## TiNbRh4Al2 (space group Pmm2)
PET-OMat-S (machine-learned potential) results
isotropic shear modulus μ (Hill approximation): 66.51 GPa
E_Hill: 177.2 GPa

## KAgTe (space group P4/nmm, No. 129)
HSE03 results
theoretical band gap: 1.4 eV

## ordered AlP0.5As0.5 (space group Pmn2_1, No. 31)
DFT-PBE results
E_form: -0.6 eV/atom

## InBAsP (space group Pmn2_1, No. 31), under biaxial strain of -2.4% in the (001) plane, other dimensions fixed
HSE06@PBE results
theoretical band gap: 0.8 eV